DFT results

Calculations on interstitial Ti in ZnInGaO4 (space group R3m) with r²SCAN (remark: the guest may have taken a host atom's site) yield a QTAIM charge of the Ti atom with the defect in the +4 charge state of 2.27 e. With r2SCAN+rVV10, we obtain for a Ti-for-Sn substitution in α-tin(II) oxide a QTAIM charge of the Ti atom with the defect in the +1 charge state of 1.84 e. Calculations on Ti on Ga's site in beta-Ga2O3 (space group C2/m) (on the 4i site with 6 O neighbours at a mean 2.00 Å) with r²SCAN yield a QTAIM charge of the Ti atom with the defect in the +1 charge state of 2.38 e. Calculations on a top Ti atom (originally bonded to 5 O) carrying 4 HCOO (the surface has 4 H on its O atoms) on bare rutile TiO2(110) (1.15 nm² cell) with r2SCAN+rVV10 (remark: a state may be metastable; sensitive to the slab's thickness) yield a Bader charge of the Ti atom of 2.34 e, a Q_Bader(ligands, total) of -2.63 e, a displacement of the Ti atom away from the surface of 3.09 angstrom, a shortest titanium–surface bond length of 1.74 angstrom and a CN of Ti to the surface (remaining bonds, excluding ligands) of 1. With r²SCAN, we obtain for Ti in an interstitial position in elemental silicon (remark: may be far off, from a poor partition) a QTAIM charge of the Ti atom with the defect in the +2 charge state of 1.21 e and a QTAIM charge of the Ti atom with the defect in the +1 charge state of 1.12 e. With r²SCAN, we obtain for a Ti-for-Si substitution in 4H-carborundum (Wyckoff 2a site, 4-fold coordinated by C, mean neighbour distance 1.88 Å) a QTAIM charge of the Ti atom with the defect in the 0 charge state of 1.83 e. With r²SCAN, we obtain for Ti on Hf's site in HfZrO4 (space group P-1) (an ordered alloy) (remark: this charge state isn't settled) a QTAIM charge of the Ti atom with the defect in the +2 charge state of 2.34 e. With HSE, we obtain for Ti on Mo's site beside O on S's site in free-standing monolayer 2H-MoS2 (remark: such sites, shapes and spins missed their lab check) a Bader charge of Ti for the defect in charge state 0 of 1.81 e, a nearest-neighbor O–Ti distance in charge state 0 of 1.95 angstrom, a Bader charge of O for the defect in charge state 0 of -1.13 e, a total spin moment, charge state -1 of 1 μ_B, a nearest-neighbor Ti–O distance in charge state -1 of 1.95 angstrom and a Bader charge of Ti for the defect in charge state -1 of 1.79 e.